Relaxed structures from a DFT study of these cases:
- an N vacancy with added 2 H near the interface of Si3N4 on the polar faces of Al0.25Ga0.75N
- an N vacancy near the interface of Si3N4 on the polar faces of Al0.25Ga0.75N

They can include metastable forms and reference structures, such as a clean host or a free molecule. Learned potentials proposed many of the starting structures, and made any amorphous part.

A periodic cell (Al20Ga55H23N145Si50, charge +3), relaxed in r2SCAN:
293
Lattice="11.4786 0 0 -0.4415 11.4701 0 -0.3003 -0.2072 23.7841" pbc="T T T"
H 7.286 10.316 0.022
N 10.192 1.198 0.477
N 0.038 6.632 0.544
N 9.17 4.407 0.683
N 6.988 1.982 0.782
N 3.831 2.716 0.837
N 0.745 3.522 0.844
N 6.087 5.028 0.768
N 2.125 8.9 0.843
N 10.561 9.681 0.824
N 4.302 11.082 0.777
N 1.635 0.419 0.949
N 8.304 7.372 0.924
N 5.244 8.044 0.913
N 3.099 5.807 0.951
N 7.469 10.422 1.009
Ga 8.737 2.499 1.244
Ga 10.138 7.861 1.335
Al 9.249 10.967 1.317
Ga 6.537 0.279 1.42
Ga 3.358 0.895 1.439
Al 0.403 1.679 1.357
Ga 5.687 3.189 1.399
Ga 10.948 4.873 1.404
Ga 7.833 5.574 1.447
Al 4.762 6.273 1.45
Ga 1.791 7.052 1.373
Al 0.839 10.189 1.413
Ga 2.577 4.098 1.456
Ga 6.986 8.633 1.545
Ga 3.902 9.331 1.494
N 9.23 10.941 3.238
N 0.358 1.758 3.274
N 8.792 2.519 3.256
N 10.966 4.85 3.319
N 10.104 7.846 3.301
N 0.861 10.081 3.329
N 6.53 0.21 3.372
N 3.493 0.959 3.387
N 5.664 3.325 3.36
N 2.577 4.058 3.407
N 7.828 5.551 3.375
N 4.827 6.332 3.376
N 1.736 7.117 3.378
N 3.899 9.325 3.423
N 6.952 8.616 3.459
Ga 1.686 0.45 3.908
Ga 10.099 1.247 3.935
Ga 7 2.017 3.92
Ga 9.204 4.289 3.945
Al 3.045 5.832 3.913
Ga 10.55 9.653 3.925
Ga 3.905 2.758 3.979
Ga 0.808 3.521 3.958
Al 6.09 5.06 3.969
Ga -0.029 6.614 3.987
Ga 8.335 7.346 3.973
Al 5.217 8.083 4.007
Al 2.14 8.861 3.989
Ga 7.458 10.44 3.959
Ga 4.347 11.148 4.025
N 1.698 0.468 5.894
N 10.104 1.235 5.899
N 6.995 1.965 5.903
N 3.901 2.757 5.932
N 0.782 3.548 5.924
N 9.259 4.305 5.909
N 6.114 5.048 5.865
N 3.004 5.849 5.851
N 8.343 7.366 5.929
N 5.195 8.136 5.896
N 2.169 8.861 5.901
N 10.541 9.657 5.894
N 7.428 10.464 5.923
N -0.025 6.566 5.956
N 4.374 11.137 5.987
Al 6.552 0.223 6.515
Ga 3.459 0.971 6.545
Ga 0.393 1.744 6.545
Ga 8.766 2.503 6.499
Ga 5.675 3.26 6.516
Ga 2.576 4.056 6.506
Al 10.992 4.804 6.505
Ga 7.88 5.558 6.481
Ga 4.779 6.325 6.497
Al 1.733 7.103 6.475
Ga 10.122 7.88 6.517
Ga 6.977 8.655 6.48
Al 3.898 9.376 6.509
Ga 0.842 10.156 6.527
Ga 9.214 10.928 6.522
N 6.546 0.227 8.433
N 11.009 4.795 8.419
N 7.84 5.556 8.445
N 1.745 7.107 8.383
N 6.947 8.64 8.447
N 3.927 9.341 8.412
N 3.43 1.011 8.525
N 0.427 1.708 8.54
N 8.768 2.51 8.46
N 5.641 3.286 8.492
N 2.621 4.015 8.488
N 4.839 6.322 8.473
N 10.118 7.918 8.509
N 0.858 10.207 8.529
N 9.218 10.93 8.496
Ga 9.223 4.309 8.997
Al 6.107 5.032 9.017
Ga -0.008 6.594 8.977
Ga 8.301 7.372 8.951
Al 5.222 8.098 9.002
Ga 4.319 11.149 9.037
Ga 10.099 1.25 9.098
Ga 6.991 2.005 9.078
Al 3.909 2.762 9.079
Ga 0.857 3.519 9.115
Ga 3.041 5.819 9.066
Ga 2.164 8.873 9.091
Ga 10.574 9.73 9.13
Ga 7.432 10.425 9.058
Al 1.733 0.469 9.159
N 6.145 5.007 10.935
N 0.01 6.654 10.949
N 8.341 7.394 10.918
N 5.212 8.094 10.905
N 3.915 2.773 10.997
N 9.234 4.326 10.954
N 2.988 5.852 11.036
N 7.44 10.421 11.035
N 4.272 11.064 10.993
N 1.706 0.467 11.112
N 10.082 1.306 11.059
N 7.059 1.989 11.072
N 0.829 3.508 11.149
N 2.185 8.825 11.081
Ga 10.116 7.914 11.309
N 10.56 9.755 11.273
Ga 7.891 5.609 11.422
Ga 11.001 4.878 11.536
Ga 4.805 6.284 11.535
Ga 6.962 8.628 11.52
Ga 6.473 0.175 11.579
Al 0.362 1.714 11.649
Al 8.801 2.588 11.57
Ga 5.683 3.228 11.614
Al 1.709 7.094 11.636
Al 3.935 9.29 11.575
Ga 3.505 0.981 11.676
Ga 2.621 4.062 11.747
Ga 9.119 11.052 11.751
Ga 0.966 10.139 11.868
H 0.226 1.495 13.23
H 3.872 1.176 13.307
H 9.582 7.953 13.335
N 6.065 -0.046 13.404
N 8.962 2.998 13.389
N 10.723 5.369 13.432
N 6.904 8.317 13.425
N 8.057 5.822 13.496
N 5.094 6.099 13.457
N 1.482 7.165 13.547
N 2.942 4.309 13.636
N 4.05 8.723 13.553
N 5.55 3.157 13.701
H 7.077 5.616 13.748
N 9 0.022 13.798
N 1.545 9.843 13.824
Si 9.223 4.596 13.936
H 4.306 9.666 13.907
H 6.523 3.334 13.968
Si 8.288 7.542 14.002
H 0.2 4.086 14.105
Si 5.432 7.655 14.056
Si 4.549 4.651 14.195
H 0.473 2.502 14.305
Si 0.169 6.49 14.302
Si 2.42 8.419 14.343
Si 5.484 1.299 14.379
H 9.299 11.01 14.356
Si 8.793 1.738 14.546
Si 6.925 11.212 14.48
N 0.503 3.406 14.833
N 7.202 1.414 15.079
Si 2.212 3.874 15.095
Si 0.867 10.625 15.119
N 1.454 0.838 15.385
N 9.196 4.372 15.601
N 10.645 10.614 15.551
N 3.335 2.707 15.689
N 8.506 7.931 15.665
N 4.607 0.434 15.758
N 10.066 1.836 15.76
N 5.698 7.664 15.755
N 6.576 10.197 15.78
N 4.666 4.822 15.921
N -0.357 6.78 15.889
N 2.807 8.044 16.005
Si 10.543 3.438 16.057
Si -0.168 0.771 16.176
Si 2.979 1.152 16.161
N 1.898 5.239 16.182
H 9.086 5.158 16.235
Si 7.03 8.628 16.305
N 1.301 10.045 16.747
Si 4.501 3.333 16.837
Si 9.816 7.599 16.764
Si 4.373 7.927 16.767
Si 5.251 10.874 16.789
H 6.392 2.074 16.915
Si 3.413 5.401 17.033
Si 0.493 5.698 17.073
Si -0.349 10.187 17.183
N 4.244 9.569 17.39
N 11.086 4.156 17.466
Si 2.509 9.171 17.477
N 5.655 2.355 17.567
H 6.82 6.03 17.661
N 2.557 1.354 17.793
N 10.321 8.897 17.804
N -0.169 0.302 17.876
N 9.4 6.413 17.908
N 4.031 6.692 17.94
N 6.836 0.126 18.027
N 3.425 4.005 18.015
N 7.097 8.765 18.002
H 2.054 0.604 18.242
N 0.607 6.72 18.451
Si 7.92 5.978 18.638
H 8.661 2.127 18.683
Si 7.357 10.365 18.743
Si 2.645 2.73 18.805
Si 10.042 3.853 18.947
Si 5.883 1.277 19.016
N 9.63 2.183 18.98
N 8.35 4.417 19.188
Si 10.557 6.495 19.234
N 2.084 8.841 19.189
Si 10.346 0.665 19.314
N 8.967 10.653 19.361
Si 10.097 9.284 19.52
Si 6.494 8.117 19.578
Si 4.268 6.264 19.683
N 4.957 -0.072 19.799
N 1.281 3.019 19.833
Si 1.602 7.26 19.822
N 3.82 2.294 19.949
N 10.924 4.961 19.924
N 5.412 4.891 19.992
N 2.56 5.849 20.133
N 7.493 6.848 20.082
N 4.882 7.913 20.108
N 6.399 2.474 20.219
N 9.882 7.751 20.161
N 6.623 9.747 20.168
Si 7.101 4.045 20.299
N 2.127 0.316 20.358
Si 1.706 10.061 20.449
Si 1.121 4.643 20.491
N -0.041 9.879 20.459
Si 4.888 3.364 20.614
Si 3.761 0.737 20.651
Si 4.767 9.733 20.661
Si 1.112 1.585 20.927
N 10.976 0.917 21.011
H -0.403 10.688 20.985
Si 8.683 7.355 21.33
N 0.692 7.359 21.411
H 0.155 8.226 21.375
N 3.125 9.873 21.528
Si 7.247 10.089 21.775
N 8.355 0.276 22.012
N 7.339 4.324 22.03
N 0.762 4.825 22.19
N 9.541 6.021 22.212
N 8.193 8.737 22.16
H 7.55 0.821 22.346
N 4.063 0.942 22.323
N 4.498 3.646 22.262
N 5.517 10.143 22.255
Si 9.792 1.248 22.396
N 1.66 2.293 22.401
N 10.099 3.029 22.376
H 5.457 6.136 22.383
Si -0.172 6.238 22.518
Si 8.949 4.397 22.695
Si 5.754 4.751 22.803
Si 4.042 10.828 22.816
Si 3.417 2.411 22.904
Si 0.359 3.344 22.908
H 1.901 8.674 23.606
H 10.215 9.453 23.584
H 7.944 7.321 23.697
H 4.975 7.896 23.676

A periodic cell (Al20Ga55H23N145Si50, charge +1), relaxed in r2SCAN:
293
Lattice="11.4786 0 0 -0.4415 11.4701 0 -0.3003 -0.2072 23.7841" pbc="T T T"
H 7.306 10.303 0.017
N 10.2 1.197 0.473
N 0.044 6.63 0.534
N 9.176 4.406 0.676
N 6.997 1.975 0.785
N 3.836 2.711 0.835
N 0.752 3.521 0.836
N 6.096 5.022 0.768
N 2.134 8.894 0.84
N 10.57 9.677 0.821
N 4.31 11.075 0.776
N 1.643 0.413 0.945
N 3.108 5.801 0.949
N 8.312 7.367 0.92
N 5.253 8.038 0.914
N 7.479 10.416 1.005
Ga 8.748 2.495 1.242
Ga 10.147 7.854 1.331
Al 9.259 10.964 1.315
Ga 6.546 0.269 1.419
Ga 3.366 0.889 1.437
Al 0.411 1.675 1.35
Ga 5.694 3.183 1.396
Ga 10.954 4.87 1.397
Ga 7.841 5.569 1.447
Ga 1.796 7.045 1.369
Al 0.848 10.183 1.412
Ga 2.583 4.093 1.456
Al 4.772 6.265 1.451
Ga 6.996 8.627 1.545
Ga 3.91 9.325 1.496
N 9.241 10.929 3.236
N 0.369 1.746 3.271
N 8.803 2.507 3.256
N 10.975 4.838 3.313
N 10.115 7.835 3.294
N 0.873 10.069 3.325
N 6.542 0.195 3.372
N 3.503 0.946 3.385
N 5.675 3.314 3.359
N 2.587 4.048 3.405
N 7.839 5.54 3.372
N 4.839 6.321 3.376
N 1.747 7.105 3.371
N 3.91 9.312 3.424
N 6.963 8.605 3.456
Ga 1.696 0.436 3.918
Ga 10.11 1.232 3.942
Ga 7.01 2.004 3.926
Al 3.054 5.821 3.918
Ga 10.561 9.641 3.931
Ga 3.915 2.745 3.984
Ga 0.816 3.509 3.961
Ga 9.214 4.279 3.953
Al 6.103 5.048 3.976
Ga -0.019 6.601 3.989
Ga 8.347 7.335 3.979
Al 5.232 8.07 4.015
Al 2.149 8.848 3.996
Ga 7.471 10.425 3.973
Ga 4.358 11.135 4.031
N 3.018 5.832 5.849
N 1.709 0.445 5.898
N 10.114 1.21 5.901
N 7.006 1.944 5.904
N 3.914 2.738 5.931
N 0.793 3.529 5.922
N 9.269 4.289 5.912
N 6.132 5.032 5.867
N -0.011 6.546 5.946
N 8.358 7.35 5.922
N 5.214 8.119 5.901
N 2.179 8.842 5.903
N 10.554 9.638 5.888
N 7.444 10.442 5.933
N 4.387 11.118 5.987
Al 6.566 0.2 6.529
Ga 8.78 2.482 6.508
Ga 5.689 3.245 6.527
Ga 2.589 4.039 6.513
Al 11.005 4.789 6.518
Ga 7.897 5.553 6.507
Ga 4.793 6.307 6.509
Al 1.742 7.083 6.489
Ga 10.137 7.862 6.534
Ga 7 8.63 6.512
Al 3.911 9.355 6.52
Ga 3.47 0.951 6.558
Ga 0.402 1.722 6.556
Ga 0.845 10.132 6.557
Ga 9.234 10.899 6.554
N 6.557 0.2 8.438
N 11.022 4.774 8.419
N 1.755 7.079 8.383
N 3.943 9.315 8.413
N 3.44 0.985 8.529
N 0.437 1.679 8.536
N 8.78 2.48 8.459
N 5.656 3.271 8.494
N 2.637 3.99 8.48
N 7.862 5.556 8.462
N 4.854 6.298 8.473
N 10.143 7.894 8.484
N 6.977 8.606 8.471
N 0.858 10.172 8.545
N 9.243 10.886 8.521
Ga 9.233 4.287 9.003
Al 6.132 5.019 9.036
Ga -0.007 6.587 9.027
Ga 8.369 7.371 9.043
Al 5.241 8.072 9.018
Ga 10.11 1.213 9.118
Ga 7.001 1.981 9.086
Al 3.921 2.74 9.092
Ga 0.872 3.493 9.116
Ga 3.052 5.796 9.079
Ga 2.175 8.842 9.109
Ga 7.449 10.399 9.087
Ga 4.328 11.119 9.057
Al 1.738 0.435 9.173
Ga 10.581 9.654 9.232
N 9.233 4.292 10.942
N 6.177 4.988 10.946
N 5.219 8.063 10.906
N 3.927 2.748 10.999
N 3.019 5.814 11.034
N 0.045 6.598 10.952
N 8.426 7.407 10.992
N 4.276 11.03 11.003
N 1.709 0.435 11.113
N 10.083 1.274 11.073
N 7.056 1.964 11.064
N 0.851 3.461 11.122
N 2.197 8.788 11.079
N 7.444 10.401 11.053
N 10.581 9.699 11.301
Ga 7.926 5.622 11.445
Ga 11.017 4.826 11.489
Ga 6.973 8.599 11.547
Ga 6.476 0.152 11.59
Al 8.795 2.562 11.576
Ga 5.692 3.211 11.623
Ga 4.826 6.252 11.553
Al 3.938 9.249 11.597
Ga 3.503 0.954 11.696
Al 0.37 1.685 11.659
Al 1.732 7.042 11.665
Ga 2.626 4.036 11.77
Ga 10.219 7.835 11.796
Ga 9.138 10.999 11.782
Ga 0.97 10.099 11.882
H 0.219 1.524 13.237
H 3.802 1.146 13.301
H 9.044 8.919 13.288
N 6.06 -0.014 13.412
N 8.869 2.999 13.386
N 10.778 5.188 13.413
N 6.795 8.296 13.43
N 8.151 5.93 13.475
N 5.093 6.045 13.468
N 1.47 7.087 13.541
N 2.934 4.272 13.648
N 3.998 8.663 13.562
N 5.546 3.13 13.71
N 8.98 0.046 13.812
H 7.174 5.763 13.769
N 1.52 9.796 13.828
H -0.052 4.512 13.878
Si 9.184 4.591 13.93
Si 8.338 7.774 13.926
H 6.52 3.328 13.96
Si -0.184 6.843 14.007
H 4.239 9.593 13.95
Si 5.386 7.604 14.071
Si 4.53 4.613 14.217
H 0.415 2.656 14.279
Si 2.358 8.33 14.333
Si 5.505 1.318 14.409
H 9.282 11.036 14.37
Si 6.914 11.217 14.489
Si 8.771 1.756 14.57
N 0.514 3.41 14.976
N 7.189 1.412 15.126
Si 2.145 3.902 15.111
Si 0.867 10.612 15.109
N 1.485 0.819 15.36
N 10.638 10.652 15.524
N 9.177 4.369 15.59
N 8.492 7.991 15.64
N 3.337 2.737 15.699
N 4.603 0.449 15.761
N 10.05 1.861 15.753
N -0.407 6.83 15.79
N 5.669 7.656 15.77
N 6.546 10.197 15.779
N 4.691 4.825 15.941
Si 10.586 3.472 16.019
N 2.785 8.053 16.019
Si -0.145 0.82 16.121
Si 2.98 1.179 16.144
H 9.072 5.169 16.203
N 1.932 5.263 16.224
Si 7.008 8.625 16.285
Si 9.806 7.627 16.709
N 1.266 10.045 16.747
Si 4.507 3.337 16.841
Si 4.349 7.934 16.773
Si 5.231 10.876 16.782
H 6.385 2.058 16.908
Si 0.48 5.778 16.966
Si 3.42 5.393 17.05
Si -0.385 10.223 17.154
N 11.049 4.235 17.443
N 4.222 9.581 17.396
Si 2.482 9.178 17.456
N 5.663 2.355 17.571
H 6.787 6.053 17.667
N -0.177 0.34 17.845
N 2.56 1.359 17.789
N 10.287 8.933 17.781
N 9.371 6.461 17.881
N 6.832 0.126 18.023
N 3.461 4.004 18.046
N 4.035 6.695 17.952
N 7.08 8.771 17.993
H 2.02 0.618 18.207
N 0.584 6.768 18.401
H 8.705 2.159 18.551
Si 7.909 6.006 18.618
Si 7.357 10.369 18.727
Si 2.644 2.736 18.798
Si 10.044 3.899 18.896
Si 5.898 1.282 19.008
N 9.627 2.222 18.973
N 8.339 4.446 19.171
Si 10.545 6.526 19.183
N 2.083 8.855 19.184
Si 10.342 0.699 19.276
N 8.962 10.682 19.35
Si 10.092 9.305 19.491
Si 6.486 8.129 19.565
Si 4.254 6.28 19.676
N 4.963 -0.055 19.806
N 1.267 3.032 19.818
Si 1.579 7.273 19.779
N 10.913 4.999 19.906
N 3.789 2.31 19.982
N 5.404 4.91 20.011
N 2.536 5.864 20.111
N 7.486 6.864 20.079
N 9.879 7.771 20.142
N 4.877 7.928 20.115
N 6.388 2.491 20.214
N 6.625 9.757 20.161
Si 7.096 4.063 20.282
N 2.125 0.322 20.362
N -0.048 9.894 20.446
Si 1.7 10.067 20.438
Si 1.102 4.661 20.46
Si 4.881 3.375 20.61
Si 3.758 0.746 20.652
Si 4.766 9.742 20.653
Si 1.111 1.6 20.91
N 10.972 0.938 20.992
H -0.408 10.71 20.96
Si 8.684 7.372 21.309
N 0.685 7.373 21.398
H 0.141 8.236 21.361
N 3.125 9.881 21.525
Si 7.249 10.095 21.764
N 8.356 0.284 22.013
N 7.342 4.329 22.023
N 0.757 4.832 22.172
N 9.538 6.034 22.207
N 8.197 8.747 22.158
N 4.063 0.942 22.33
N 4.504 3.648 22.268
N 5.52 10.147 22.253
H 7.554 0.825 22.359
Si 9.797 1.257 22.375
N 1.66 2.3 22.392
N 10.102 3.037 22.375
H 5.464 6.141 22.396
Si -0.173 6.247 22.495
Si 8.952 4.406 22.684
Si 5.762 4.751 22.798
Si 4.043 10.827 22.81
Si 3.418 2.413 22.898
Si 0.364 3.353 22.896
H 1.91 8.67 23.602
H 10.222 9.449 23.58
H 7.954 7.313 23.692
H 4.984 7.889 23.677

A periodic cell (Al20Ga55H23N145Si50, net moment 1 μB), relaxed in r2SCAN:
293
Lattice="11.4786 0 0 -0.4415 11.4701 0 -0.3003 -0.2072 23.7841" pbc="T T T"
H 7.273 10.324 0.016
N 10.198 1.199 0.472
N 0.042 6.631 0.544
N 9.175 4.408 0.68
N 6.991 1.982 0.775
N 3.833 2.715 0.835
N 0.75 3.521 0.839
N 6.091 5.028 0.765
N 2.127 8.899 0.833
N 10.564 9.682 0.813
N 4.306 11.081 0.777
N 1.638 0.417 0.937
N 3.103 5.806 0.937
N 8.305 7.373 0.915
N 5.246 8.043 0.902
N 7.47 10.425 1.001
Ga 8.741 2.498 1.24
Ga 10.141 7.86 1.329
Al 9.251 10.969 1.309
Ga 6.538 0.281 1.421
Ga 3.36 0.894 1.436
Al 0.407 1.677 1.352
Ga 5.69 3.189 1.395
Ga 10.952 4.872 1.4
Ga 7.836 5.574 1.442
Al 4.765 6.271 1.443
Ga 1.794 7.05 1.37
Al 0.842 10.189 1.405
Ga 2.581 4.099 1.453
Ga 6.988 8.634 1.537
Ga 3.903 9.331 1.489
N 8.793 2.516 3.246
N 9.231 10.94 3.225
N 0.361 1.755 3.266
N 10.968 4.847 3.309
N 10.106 7.846 3.287
N 0.864 10.079 3.315
N 6.53 0.211 3.366
N 3.493 0.957 3.38
N 5.666 3.323 3.352
N 2.58 4.058 3.398
N 7.828 5.55 3.362
N 4.829 6.331 3.363
N 1.741 7.115 3.365
N 6.951 8.617 3.444
N 3.901 9.323 3.413
Ga 1.687 0.447 3.918
Ga 10.101 1.244 3.938
Ga 7.001 2.017 3.93
Ga 9.204 4.288 3.944
Al 3.048 5.83 3.917
Ga 10.551 9.653 3.925
Ga 3.907 2.756 3.985
Ga 0.81 3.517 3.959
Al 6.091 5.059 3.968
Ga -0.028 6.612 3.984
Ga 8.335 7.346 3.971
Al 5.218 8.081 4.007
Al 2.141 8.86 3.987
Ga 7.458 10.439 3.962
Ga 4.347 11.147 4.029
N 3.008 5.844 5.839
N 1.699 0.464 5.889
N 10.102 1.233 5.89
N 6.993 1.964 5.9
N 3.903 2.753 5.928
N 0.784 3.543 5.911
N 9.257 4.302 5.891
N 6.113 5.046 5.852
N -0.022 6.561 5.933
N 8.341 7.366 5.906
N 5.193 8.133 5.885
N 2.17 8.859 5.886
N 10.541 9.658 5.875
N 7.426 10.464 5.912
N 4.374 11.134 5.98
Al 6.551 0.22 6.528
Ga 8.767 2.504 6.511
Ga 5.676 3.265 6.535
Ga 2.576 4.054 6.518
Al 10.989 4.8 6.506
Ga 7.88 5.561 6.489
Ga 4.782 6.322 6.513
Al 1.734 7.1 6.476
Ga 10.121 7.878 6.524
Ga 6.978 8.651 6.492
Al 3.897 9.371 6.518
Ga 0.838 10.149 6.546
Ga 9.214 10.922 6.538
Ga 3.458 0.968 6.562
Ga 0.39 1.74 6.557
N 6.539 0.228 8.433
N 11.001 4.782 8.395
N 7.839 5.559 8.424
N 1.753 7.103 8.358
N 6.943 8.639 8.432
N 3.926 9.338 8.407
N 3.427 1.008 8.526
N 0.424 1.701 8.53
N 8.764 2.511 8.454
N 5.641 3.294 8.495
N 2.62 4.009 8.479
N 4.841 6.318 8.47
N 10.122 7.912 8.464
N 0.855 10.195 8.519
N 9.214 10.924 8.489
Ga 9.215 4.322 9.02
Ga -0.01 6.593 8.991
Ga 8.318 7.376 8.991
Al 5.223 8.096 9.019
Ga 10.092 1.245 9.112
Ga 6.99 2.007 9.095
Al 3.907 2.762 9.101
Ga 0.851 3.52 9.129
Al 6.123 5.043 9.053
Ga 3.034 5.816 9.085
Ga 2.159 8.858 9.107
Ga 7.429 10.417 9.076
Ga 4.314 11.14 9.062
Al 1.724 0.456 9.172
Ga 10.563 9.7 9.182
N 9.22 4.34 10.949
N 0.062 6.601 10.893
N 8.328 7.421 10.889
N 5.194 8.093 10.904
N 3.918 2.769 11.003
N 6.162 5.015 10.955
N 2.999 5.831 11.031
N 7.424 10.427 11.039
N 4.266 11.057 11.006
N 1.699 0.458 11.106
N 10.068 1.323 11.06
N 7.052 1.995 11.071
N 0.834 3.487 11.131
N 2.182 8.807 11.079
N 10.557 9.783 11.2
Ga 11.002 4.879 11.511
Ga 7.902 5.669 11.549
Ga 6.959 8.615 11.548
Ga 6.467 0.18 11.593
Al 8.794 2.616 11.588
Ga 5.684 3.244 11.629
Ga 4.804 6.276 11.557
Ga 10.14 7.877 11.593
Al 3.924 9.275 11.601
Ga 3.487 0.978 11.706
Al 0.357 1.709 11.657
Al 1.708 7.06 11.673
Ga 9.124 11.042 11.736
Ga 2.614 4.057 11.779
Ga 0.934 10.109 11.859
H 0.217 1.522 13.236
H 3.775 1.148 13.3
H 9.146 8.56 13.263
N 6.077 0.009 13.422
N 8.92 3.037 13.398
N 8.245 5.96 13.449
N 6.792 8.333 13.438
N 10.86 5.24 13.457
N 4.992 6.096 13.466
N 1.56 7.073 13.573
N 4.02 8.718 13.57
N 5.564 3.151 13.718
N 2.941 4.245 13.664
N 8.997 0.051 13.792
N 1.518 9.797 13.825
H 0.021 4.534 13.87
Si 9.196 4.666 13.941
H 10.573 7.88 13.925
H 4.275 9.648 13.945
H 6.536 3.384 13.952
Si 8.248 7.605 13.962
Si 5.391 7.618 14.066
Si 4.539 4.64 14.214
Si -0.003 6.777 14.211
H 0.43 2.652 14.3
Si 2.404 8.358 14.332
H 9.302 11.038 14.341
Si 5.552 1.343 14.428
Si 6.94 11.216 14.489
Si 8.802 1.778 14.557
N 0.541 3.388 15.012
N 7.225 1.418 15.132
Si 2.17 3.878 15.131
Si 0.871 10.602 15.114
N 1.504 0.805 15.377
N 10.645 10.649 15.534
N 9.215 4.382 15.603
N 3.368 2.721 15.717
N 8.489 7.914 15.681
N 4.637 0.448 15.774
N 10.064 1.855 15.765
N 5.676 7.663 15.772
N 6.585 10.196 15.792
N 4.709 4.821 15.948
N -0.331 6.73 15.933
Si 10.601 3.468 16.031
N 2.804 8.054 16.031
Si -0.132 0.816 16.131
Si 3.005 1.164 16.153
H 9.08 5.159 16.237
N 1.955 5.226 16.27
Si 7.031 8.607 16.296
Si 9.826 7.573 16.735
Si 4.537 3.33 16.846
Si 4.367 7.933 16.781
N 1.27 10.03 16.758
Si 5.258 10.867 16.786
H 6.417 2.051 16.923
Si 3.455 5.384 17.063
Si 0.518 5.699 17.069
Si -0.382 10.206 17.157
N 4.238 9.582 17.411
N 11.066 4.173 17.495
Si 2.496 9.171 17.462
N 5.695 2.353 17.585
H 6.805 6.043 17.688
N 2.576 1.348 17.799
N 10.306 8.905 17.792
N -0.17 0.323 17.858
N 9.392 6.434 17.933
N 6.854 0.119 18.039
N 4.058 6.691 17.967
N 7.083 8.764 18.009
N 3.5 3.995 18.065
H 2.011 0.618 18.205
H 8.727 2.123 18.511
N 0.612 6.719 18.482
Si 7.922 5.989 18.644
Si 7.37 10.356 18.739
Si 2.665 2.729 18.801
Si 10.046 3.866 18.929
Si 5.918 1.273 19.017
N 9.614 2.191 19.006
N 8.345 4.426 19.194
Si 10.556 6.497 19.232
N 2.099 8.843 19.199
Si 10.349 0.677 19.287
N 8.977 10.656 19.365
Si 10.111 9.284 19.496
Si 6.497 8.122 19.576
Si 4.272 6.273 19.69
N 4.976 -0.063 19.817
N 1.289 3.025 19.828
Si 1.605 7.263 19.823
N 10.911 4.964 19.947
N 3.801 2.301 19.991
N 5.423 4.901 20.026
N 7.497 6.859 20.099
N 4.891 7.921 20.134
N 6.395 2.476 20.236
N 2.567 5.856 20.152
N 9.899 7.76 20.174
N 6.636 9.75 20.175
Si 7.104 4.045 20.298
N 2.136 0.315 20.371
Si 1.713 10.06 20.442
Si 1.115 4.649 20.479
N -0.033 9.884 20.454
Si 4.889 3.367 20.616
Si 3.769 0.739 20.657
Si 4.779 9.736 20.662
Si 1.122 1.593 20.914
N 10.983 0.93 21.002
H -0.397 10.695 20.971
Si 8.692 7.369 21.326
N 0.705 7.372 21.437
H 0.161 8.234 21.391
N 3.135 9.876 21.535
Si 7.258 10.091 21.774
N 8.364 0.28 22.014
N 7.347 4.322 22.036
N 0.768 4.828 22.191
N 9.544 6.029 22.223
N 8.205 8.743 22.176
H 7.559 0.825 22.348
N 4.068 0.941 22.335
N 4.505 3.647 22.272
N 5.529 10.146 22.264
Si 9.803 1.254 22.378
N 1.664 2.295 22.398
N 10.105 3.034 22.379
H 5.469 6.141 22.393
Si -0.165 6.242 22.512
Si 8.956 4.404 22.691
Si 5.763 4.751 22.797
Si 4.048 10.827 22.814
Si 3.42 2.412 22.9
Si 0.366 3.348 22.902
H 1.902 8.67 23.595
H 10.21 9.451 23.573
H 7.949 7.325 23.688
H 4.975 7.896 23.665
